Computed values

We ran r²SCAN on Ca3HoPd4 in P4/mmm and found that its mass per unit volume is 6.88 g cm⁻³, its ΔE vs. competing phases is 1 meV per atom and its Fermi-level density of states is 0.34 per eV per atom. Experimentally, ZrP2O7 (cubic, Pa-3) has a density of 3.135 g/cm³. When ZrP2O7 in Pnnm is calculated with r2SCAN+rVV10, the mass per unit volume is 2.82 g cm⁻³, the ΔE vs. competing phases is 26 meV per atom and the E_coh per atom is 6.14 eV atom⁻¹. When K2Pd2Sb in R-3m is calculated with r²SCAN, the mass per unit volume is 3.62 g cm⁻³, the ΔE vs. competing phases is 47 meV per atom, the E_coh per atom is 2.88 eV atom⁻¹ and the Fermi-level density of states is 0.60 per eV per atom. When LaSn2 in Cmmm is calculated with r2SCAN+rVV10, the mass per unit volume is 7.17 g cm⁻³, the ΔE vs. competing phases is 15 meV per atom, the E_coh per atom is 4.47 eV atom⁻¹ and the Fermi-level density of states is 0.46 per eV per atom. We ran r2SCAN+rVV10 on LiHg2AlSe4 in I-4 and found that its mass per unit volume is 6.11 g cm⁻³, its ΔE vs. competing phases is 17 meV per atom and its E_coh per atom is 2.94 eV atom⁻¹. When RuW7S16 in Amm2 is calculated with HSE06+D3, the mass per unit volume is 7.82 g cm⁻³ and the ΔE vs. competing phases is 113 meV per atom. We ran r²SCAN on Ca3Zn3Ga2 in Cmcm and found that its mass per unit volume is 4.28 g cm⁻³, its ΔE vs. competing phases is 25 meV per atom, its E_coh per atom is 2.46 eV atom⁻¹ and its Fermi-level density of states is 0.50 per eV per atom. When Ta5As4 in I4/m is calculated with r²SCAN, the mass per unit volume is 12.00 g cm⁻³, the E_coh per atom is 6.29 eV atom⁻¹ and the Fermi-level density of states is 0.293 per eV per atom. When Mn3GaVSe8 in R3m is calculated with r²SCAN, the mass per unit volume is 5.25 g cm⁻³, the ΔE vs. competing phases is 39 meV per atom, the E_coh per atom is 3.63 eV atom⁻¹ and the Fermi-level density of states is 0.40 per eV per atom. We ran GGA-PBEsol on Ta2Cu in I4/mcm and found that its mass per unit volume is 15.11 g cm⁻³, its ΔE vs. competing phases is 32 meV per atom and its Fermi-level density of states is 0.66 per eV per atom. When Mg14ZnFeSi8O32 in P-1 is calculated with r2SCAN+U, the mass per unit volume is 3.42 g cm⁻³ and the ΔE vs. competing phases is 4 meV per atom. We ran GGA-PBEsol on ordered FeGe0.5Si0.5 in P4/mmm and found that its mass per unit volume is 8.07 g cm⁻³, its ΔE vs. competing phases is 80 meV per atom and its Fermi-level density of states is 0.16 per eV per atom. When Mg2TeO5 in C2/c is calculated with r²SCAN, the mass per unit volume is 4.83 g cm⁻³, the ΔE vs. competing phases is 11 meV per atom and the E_coh per atom is 4.61 eV atom⁻¹. We ran r2SCANh on Cu16Zn8Sn7SiS32 in Cm and found that its mass per unit volume is 4.53 g cm⁻³ and its ΔE vs. competing phases is 9 meV per atom. When CsTmW2O8 in C2/c is calculated with HSE, the mass per unit volume is 8.14 g cm⁻³ and the ΔE vs. competing phases is 62 meV per atom. When SiTe in Cmc21 is calculated with r²SCAN, the mass per unit volume is 4.31 g cm⁻³, the ΔE vs. competing phases is 75 meV per atom and the E_coh per atom is 3.50 eV atom⁻¹.